DFT results

Crystal  Symmetry  Functional  Result
Ga1 In1 S3  Cmc2$_1$  r2SCAN+rVV10  hole density-of-states effective mass 3.7 m_0; effective density of states at the valence band edge at 300 K 1.8e+20 per cm³; E(VB) − E(VB−1) 0.02 eV
Ag1 Mn1 P1 Sr1  P4/nmm  r2SCAN meta-GGA  E$_{form}$ -0.68 eV per atom
Co2 Ni1 O6  C2/m  HSE06 hybrid DFT  computed band gap 2.27 eV
BiSbCl6  P1  r2SCAN+rVV10  E$_{form}$ -1.12 eV per atom
P1 Sc4 Si1 Te2  P2/m  r2SCAN meta-GGA  closest Sc–P contact distance 2.67 angstrom; closest Sc–Si contact distance 2.68 angstrom; closest Sc–Te contact distance 2.97 angstrom
Ni3 Si2  Pnma  r2SCAN meta-GGA  ρλ product along the least favorable axis 18.8 ×10⁻¹⁶ Ω m²
Li2 Ni1 O4 Zr1  I$\bar{4}$m2  r2SCAN+U  closest Zr–O contact distance 2.07 angstrom; closest Ni–O contact distance 2.10 angstrom; closest Li–O contact distance 2.11 angstrom
O9 Re2 Sr3  R$\bar{3}$m  r2SCAN meta-GGA  orbital-resolved DOS at E$_F$ for Sr 4d (eV⁻¹ per Sr atom) 0.061; orbital-resolved DOS at E$_F$ for Re 5d (eV⁻¹ per Re atom) 1.34; orbital-resolved DOS at E$_F$ for O 2p (eV⁻¹ per O atom) 0.18